According to r2SCAN meta-GGA, ordered Cs3CuSiTe3.5Se0.5 in No. 8 has a density of 4.32 g/cm³, an energy above competing phases of 30 meV/atom and a cohesive energy of 3.04 eV/atom.
At the r2SCAN meta-GGA level, Mn16Ge3SbTe8 in No. 12 shows a volume of 25 Å³ per atom.
According to r2SCAN meta-GGA, PaCoPb in F-43m has a formation energy of -0.2 eV per atom.
According to r2SCAN meta-GGA, YHS in P-6m2 has a shear modulus of 74 GPa and a Young's modulus of 177 GPa.
At the r2SCAN meta-GGA level, LaAl3O6 in No. 12 (temperature: 300) shows a lattice thermal conductivity along c at 300 K by the Boltzmann equation in r2SCAN of 12.26 W/(m K).
At the r2SCAN meta-GGA level, Hg4Zn3Se2S5 in C2 shows a volume of 24 Å³ per atom.
According to r2SCAN meta-GGA, Fe2Ga3N5 in No. 119 has a net magnetic moment of 0.0 μB per atom.
At the r2SCAN meta-GGA level, Y2CF in No. 166 shows a shear modulus of 59 GPa and a Young's modulus of 145 GPa.